hexagonal CIn₂Mo₂ [P6₃/mmc]
functional: DFT-LDA
density of states within about 0.2 eV of the Fermi level: 0.534 states/eV per atom

CaNiO2 [P4/mmm]
functional: r2SCAN-L
spin polarisation near the Fermi level: -56.10 %